Calculated properties

the coincidence interface of Ir(111) with two sheets of graphene (matched at 13:16 surface cells, rotated by 13.9°, graphene strained by -0.5% and -0.5%) was studied in r2SCAN+rVV10 (remark: an idealized interface), where its shortest Ir-C distance across the interface equals 3.44 Å.